First-principles data

When an As dangling bond (backed by one As, one Ga and one In) with added Cl near the interface of Al2O3 on As-terminated In0.5Ga0.5As(001) (at a depth of 0.9 Å in In0.5Ga0.5As, measured from interface 1 between its upper As-terminated (001) face and Al2O3) is calculated with HISS (remark: one site in one model; the site was built around H, so may be tight; a lower structure may be missing; the passivant doesn't stay bonded at the defect; the defect moves or rebonds away from this site; not checked against measurements), the binding energy with respect to atomic Cl (positive = exothermic binding), q = -1 → -1 is 3.05 eV, the BE w.r.t. free Cl atom (positive = bound, midgap E_F in In0.5Ga0.5As) is 3.05 eV and the energy released on binding a free Cl atom with the Fermi level at the bottom of the In0.5Ga0.5As conduction band is 3.31 eV.
We ran HSE06 on V_O–Cl complex near the a-SiO2/a-InGaZnO4 interface (at a depth of 0.3 Å in amorphous SiO2 from interface 1) (remark: one site in one model; not checked against measurements) and found that its binding energy with respect to atomic Cl (positive = exothermic binding), q = +1 → +1 is 3.44 eV.
When a Si dangling bond (backed by three O) with added Cl near the interface of SiO2 on Si(001) (at a depth of 3.1 Å in amorphous SiO2 from interface 1) is calculated with HSE06 (remark: one site in one model; the site was built around H, so may be tight; a lower structure may be missing; not checked against measurements), the binding energy with respect to atomic Cl (positive = exothermic binding), q = 0 → 0 is 4.99 eV, the BE relative to gas-phase atomic Cl (E_F − E_V = 0 in Si, positive = favorable binding) is 4.74 eV, the binding energy referenced to a single Cl atom in vacuum (Fermi level midway between the Si VBM and CBM, positive for exothermic binding) is 4.99 eV and the E_bind (isolated Cl atom reference, E_F = E_CBM(Si), > 0 if bound) is 4.99 eV.
When V_O–Cl complex near the a-HfO2/a-In2O3 interface (at a depth of 0.6 Å in amorphous In2O3 from interface 1) is calculated with HISS (remark: one site in one model; not checked against measurements), the binding energy with respect to atomic Cl (positive = exothermic binding), q = +1 → +1 is 3.47 eV and the energy released on binding a free Cl atom, with the Fermi level at the conduction-band minimum of amorphous In2O3 is 2.95 eV.
When a complex of one oxygen vacancy and one added chlorine atom near the boundary between an amorphous Al2O3 film and bixbyite-phase In2O3(001) (at a depth of 5.2 Å in amorphous Al2O3 from interface 1) is calculated with HSE06 (remark: one site in one model; the defect moves or rebonds away from this site; not checked against measurements), the binding energy with respect to atomic Cl (positive = exothermic binding), q = +1 → +1 is 3.22 eV and the energy cost of removing the bound Cl as a free atom with E_F at the conduction band edge of bixbyite-phase In2O3 is 3.22 eV.
When V_O–Cl complex near the a-Al2O3/a-InGaZnO4 interface (at a depth of 2.4 Å in amorphous InGaZnO4 from interface 1) is calculated with r2SCAN (remark: one site in one model; a nearby site is lower; a lower state of another sort isn't counted; a lower structure may be missing; not checked against measurements), the E_bind of Cl (isolated-atom reference, positive = stable against loss of the atom), E_F at the amorphous InGaZnO4 VBM is 2.05 eV, the Cl binding energy with E_F at midgap of a-InGaZnO4 (free-atom reference, positive = bound) is 2.81 eV and the energy released on binding a free Cl atom, with the Fermi level at the conduction-band minimum of amorphous InGaZnO4 is 3.56 eV.
When Si_db + Cl (site back-bonded to three Si) near the interface of a HfO2 film on a Si(001) substrate (top interface HfO2/Si(001), no. 1, 0.6 Å on the Si side) is calculated with HISS (remark: one site in one model; the site was built around H, so may be tight; a lower structure may be missing; not checked against measurements), the binding energy with respect to atomic Cl (positive = exothermic binding), q = 0 → 0 is 3.08 eV, the binding energy referenced to a single Cl atom in vacuum (Fermi level midway between the Si VBM and CBM, positive for exothermic binding) is 3.08 eV and the E_bind (isolated Cl atom reference, E_F = E_CBM(Si), > 0 if bound) is 2.86 eV.